[rev-vdW-DF2] Si-terminated C49-TiSi2(021) with Ge in place of one Si atom 5.4 Å below the surface, setting with a < c < b (remark: the real surface would probably be partly covered by its own adatoms): height of Ge above the clean surface's top atoms = -5.44 Å, displacement of Ge from the lattice site = 0.03 Å, distance from Ge to the nearest Si = 2.44 Å, distance from Ge to the nearest Ti = 2.59 Å, Bader charge of Ge = -0.79 e, largest displacement of a host atom = 0.08 Å
[r2SCAN+rVV10] hydroxylated hexagonal La2O3(0001), with 10.0 OH per nm², surface O atom (bonded to 4 La; 3.4 Å below the adsorbate-free surface's top heavy atom) beside reacted ClF3 (split into ClF2 (on La) and F (on La)), coverage 0.83 per nm² (remark: one of several forms of this termination; the surface is metastable, as it has a lower form; other products may be lower): shortest bond length O-La = 2.41 Å, longest bond length O-La = 2.84 Å
[DFT-r2SCAN] amorphous In-Ga-Zn oxide (In:Ga:Zn = 10:1:1), O atom (bonded to 1 In and 3 Zn; 3.42 Å from the defect) at interstitial H (charge -1; as a hydroxyl; nearest metals In at 2.3 Å, Zn at 2.4 Å, In at 2.5 Å, In at 2.7 Å and In at 2.9 Å) (remark: such values missed their lab check; a learned potential made the glass; it may ionize in a larger cell; metals trap two of the electrons, and in HSE06 such forms are almost never as stable as charge +1; includes a lasting rearrangement of the glass): quadrupole coupling C_Q of ¹⁷O = -1.97 MHz, field-gradient asymmetry η = 0.78
[r2SCAN molecular dynamics] bare anatase TiO2(101), recoil ejection of O from the surface, outermost O atom with 2 O-Ti bonds to the surface, 9.947 eV recoil along the outward surface normal, 1.16 nm² cell, 0 K, single trajectory: rise of the O (at 70.17 fs) = 3.56 Å
[rev-vdW-DF2] bare W(110) surface, band of the C-O stretch of O bonded to C and two W (the lower in wavenumber of 2 such; one mode per cell) at the reacting site after the step Mo(CO)6 → Mo(CO)5* + CO*, cell area 1.1 nm² (remark: such values missed their lab check in r2SCAN+rVV10; the product may have lower forms): harmonic wavenumber = 961 cm-1
[r2SCAN+rVV10] perovskite SrTiO3 with 4 Ca for Sr in 8 formula units, one quasi-random cell, (111) film clamped to the lattice of SrRuO3, space group P1 (remark: not checked against measurements; the perovskite cell's tilts and polarity may come from its cation order): strain energy relative to the stress-free cell = 19.2 meV per formula unit
[DFT-HSE06] wurtzite AlN, pair made of substitutional C on the N site and substitutional C on the N site (C_N–C_N), charge +1, spin 1/2, about Cs symmetry, nucleus: Al with 3 N at 1.89 Å and 2 C at 1.94 to 2.30 Å, 1.94 Å from the atom with the most spin (remark: this charge is never the stable one; the isotropic part lacks core polarization): principal ²⁷Al hyperfine value (smallest in size) = -7.91 MHz, principal ²⁷Al hyperfine value (middle in size) = -8.75 MHz, principal ²⁷Al hyperfine value (largest in size) = -10.1 MHz
[HSE06 ΔSCF on r2SCAN+rVV10 geometries] GaAs(110), with one OH on each top Ga and one H on each top As, C atom (in C2H5Zn; bonded to 3 H and C) of the adsorbed product of the step O-H* + ZnEt2 → O-ZnEt* + C2H6, coverage 0.74 per nm² (remark: not checked against measurements; the surface is metastable, as it has a lower form; the product may have lower forms): core-level C 1s binding-energy shift (relative to C bonded to 3 H and C in gaseous ZnEt2) = -1.12 eV
[r2SCAN+rVV10] CO on fluorinated α-Al2O3(1-102), terminal F density 8.2 nm⁻², bridging F density 8.2 nm⁻², 0.82 intact molecules per nm² (remark: the surface is metastable, as it has a lower form): net Bader charge on the adsorbate = 0.02 e, vacuum level shift on adsorption = -0.11 eV
[DFT-r2SCAN] amorphous ternary oxide containing indium and gallium in a mole ratio of 1 to 1, Ga atom (bonded to 5 O; 3.28 Å from the defect) at interstitial H (charge -1; as H on metal; nearest metals Ga at 1.7 Å, Ga at 2.0 Å, In at 3.1 Å, In at 3.1 Å and In at 3.3 Å) (remark: such values missed their lab check; a learned potential made the glass; usually not the lowest form at this charge): quadrupole coupling C_Q of ⁷¹Ga = 10.9 MHz, field-gradient asymmetry η = 0.61
[HISS] host Si-O bond close to the interface of an amorphous Al2O3 film on amorphous SiO2, 0.4 Å into the amorphous Al2O3 from interface 1, total charge 0, reaction: Si-O + H2 → Si-H + H-O (remark: one path at one site in one model; more than one step, with one saddle converged; not checked against measurements): forward barrier = 3.15 eV, reverse barrier = 2.37 eV
[DFT-r2SCAN] unsaturated bond on a Si atom bonded to three O atoms, close to the interface of SiO2 on Si0.5Ge0.5(001) strained to match Si, 3.6 Å into the amorphous SiO2 from interface 2, total charge 0, reaction: Si-Cl + H2O → Si-OH + HCl (remark: one path at one site in one model; not checked against measurements): reverse barrier = 1.34 eV
[ωB97M-V/SMD//B3LYP-D4] H3PO4-promoted aqueous hydrolysis of GeH3-H at the Ge-H bond, 3 more waters included explicitly, 1 mol dm⁻³ etchant, proceeds directly with no adduct (remark: this method missed its lab check): electronic energy of the reactant complex relative to the separated reactants = -15.9 kJ/mol, electronic energy of the transition state relative to the separated reactants (Ge-O forms, Ge-H breaks and 2 H transfers) = 113.0 kJ/mol, electronic energy of the product complex relative to the separated reactants = -5.0 kJ/mol
[r2SCAN+rVV10] a bilayer of SnSSe (Se-Sn-S from the bottom) on SnSe2 in AbC BcA stacking, sites lettered from the bottom, anions in capitals, strained to a common lattice (remark: not checked against measurements): energy relative to AbC AbC stacking = 14.60 meV per unit cell, interlayer spacing between the facing atomic planes = 3.250 Å, electrostatic potential step (vacuum above minus below) = -301.9 mV, interlayer shear mode of rigid layers = 13.1 cm-1, interlayer breathing mode of rigid layers = 26.5 cm-1, electron transfer from the lower layer to the upper = 0.07 ×10¹² cm⁻²
[r2SCAN with semicore states] amorphous ternary oxide containing indium and zinc in a mole ratio of 2 to 1, In atom (bonded to 5 O at 2.04 to 2.19 Å), defect-free quenched configuration #3 (remark: such values missed their lab check, which had only other elements; a learned potential made the glass): quadrupole coupling C_Q of ¹¹⁵In = 355 MHz
[RPBE//r2SCAN+rVV10] Ge(001)-(2×1) with no spectator adsorbates around the reaction site, reaction SnH2* → Sn* + H2(g) (elimination from an adsorbed fragment; the group's H leaves with one of its own H atoms) bridging neighbouring atoms of two dimers in one row (Ge and Ge), 2.56 nm² surface cell (remark: not checked against measurements; a state with two lone dangling bonds may have a lower, spin-polarized form; the surface rearranged as it relaxed): activation barrier = 0.80 eV, reverse barrier (from the adsorbed products) = 0.90 eV
[DFT-r2SCAN] Al3Pd2 in #164, D5₁₃ structure, uniaxial tension along [10-10], all other stress components relaxed: true tensile stress (at 15% tensile strain) = 15.0 GPa, true tensile stress (at 17.5% tensile strain) = 15.4 GPa, true tensile stress (at 20% tensile strain) = 15.6 GPa, true tensile stress (at 22.5% tensile strain) = 15.5 GPa, true tensile stress (at 25% tensile strain) = 15.2 GPa
[HSE06 ΔSCF on r2SCAN+rVV10 geometries] hydroxylated (001) surface of monoclinic ZrO2 with 7.5 bridging OH groups per nm², surface O atom (bonded to 2 Zr, and to Si of the adsorbate; accepting an H bond from O; 0.1 Å below the adsorbate-free surface's top heavy atom) beside reacted SiMe3Cl (split into C3H9Si (on O) and Cl (on Zr)), adsorbed at an areal density of 0.93/nm² (remark: its lab check passed, but had no case like this; other products may be lower): core-level O 1s binding energy (from the vacuum level of the adsorbate-free surface, calibrated to one measured line) = 536.00 eV, core-level O 1s binding-energy shift (relative to the substrate's own line) = 0.95 eV
[harmonic transition-state theory on optB88-vdW//rev-vdW-DF2] the reaction MoO2I2* + B* → MoO2I* + BI* on Mo(110) precovered with 23.2 B per nm², 1.12 nm² cell (remark: the same calculation in rev-vdW-DF2 missed its lab check on clean surfaces' barriers; the path may rise further; only an estimate, as no saddle converged; may be too fast, as any rise to the separated fragments isn't counted): log10 of the forward rate constant in s⁻¹ (200 °C, per site at unit coverages) = 4.6, log10 of the forward rate constant in s⁻¹ (300 °C, per site at unit coverages) = 5.9, log10 of the forward rate constant in s⁻¹ (400 °C, per site at unit coverages) = 6.9
[r2SCAN+rVV10] single adatom of Zr on a one-layer-thick WS2 sheet (remark: this method missed its lab check on metal adatoms; one such structure, met by chance): adsorption energy from the free atom, once it has entered or rearranged the surface = -3.842 eV
[B3LYP-D4/C-PCM] the second transition state in the aqueous cleavage of the Ga-N bond of Ga(OH)2(H2O)-NHGa(OH)2(H2O) (a cluster model of GaN) by oxalic acid, 3 further explicit waters, etchant at 1 mol/L, a path on which the metal first binds the new group; at this point: Ga-O forms: magnitude of the imaginary frequency = 73 cm-1
[r2SCAN ΔSCF] a-In–Ga–Zn–O with cation ratio In:Ga:Zn = 1:3:6, O atom (neighbours Zn at 1.95 Å (which has 4 O), Zn at 1.96 Å (4 O), Zn at 2.01 Å (4 O), Zn at 2.11 Å (4 O); 2.0 Å from the defect) at an O vacancy (charge +2; the missing O was bonded to 1 Ga and 3 Zn; nearest metals Zn at 2.0 Å, Zn at 2.1 Å, Zn at 2.1 Å, Ga at 2.5 Å and Zn at 3.2 Å) (remark: not checked against measurements; a learned potential made the glass; without the cell's charged background, about 0.2 eV higher per unit of positive charge): core-level O 1s binding-energy shift (relative to its element's mean in the defect-free film) = 0.19 eV
[PBEsol on r2SCAN geometries] CMo2 in #60, Mg diffusion via vacancies, on the Mo site, paired with a V_Mo, axes a < c < b (remark: not checked against measurements; activation energies built on it missed their lab check): migration barrier (within the (010) plane) = 3.01 eV, upper bound on the migration barrier (in all three dimensions) = 3.01 eV, top of the highest hop in which the guest moves (above the lowest guest-vacancy pair) = 1.12 eV
[DFT-r2SCAN] AlSc in #221, freestanding [100]-oriented nanowire, 1.08 nm in diameter,, Al8Sc8 per period, 16 atoms in total (remark: magnetic here, unlike the bulk, perhaps spuriously): mean change in bond length on relaxing from the ideal cut = -0.3 %, largest distance between nuclei across the wire = 9.8 Å